DFT results

## bare monoclinic HfO2(-111), surface Hf atom (bonded to 6 O, and to O of the adsorbate; 1.4 Å below the adsorbate-free surface's top heavy atom; one of 3 alike) beside intact adsorbed dicobalt hexacarbonyl tert-butylacetylene, coverage 0.76 per nm²
r2SCAN ΔSCF on r2SCAN+rVV10 geometries results
remark: its lab check passed, but had no case like this; its calibration, in a metal, may not carry over; at best metastable, as a reacted form is lower; less sure, as electrons probably drifted into a level that the hole pulls down; less sure for a transition metal in a compound
Hf 4f7/2 binding energy (referenced to the vacuum level of the adsorbate-free surface, calibrated to one measured line): 21.67 eV

## bare Ir(111), Hf atom (bonded to 4 N, and to 2 Ir of the surface) of intact adsorbed Hf(NEtMe)4, coverage 0.63 per nm²
RPBE ΔSCF on r2SCAN+rVV10 geometries results
remark: its lab check passed, but had no case like this; its calibration, in a metal, may not carry over; less sure for a transition metal in a compound
Hf 4f7/2 BE (vs. E_F, one-point calibration to experiment): 15.11 eV